DFT results

hexagonal (wurtzite) ZnO(0001), hydroxylated with 5.6 bridging OH per nm², reaction O-ZnCl* + H2O → O-Zn(OH)* + HCl (co-reactant's ligand exchange; following O-H* + ZnCl2 → O-ZnCl* + HCl; the grafted Zn is bonded to one O and one OH of the surface), simulation box cross-sectional area: 1.08 nm2 by r2SCAN+rVV10 (remark: other bonds change too; the polar slab has an unscreened field; the reference surface relaxed to a lower form; the surface rearranged as it relaxed) -> length of the newly formed Zn–O bond in the product 1.95 Å, length of the newly formed H–O bond in the product 0.97 Å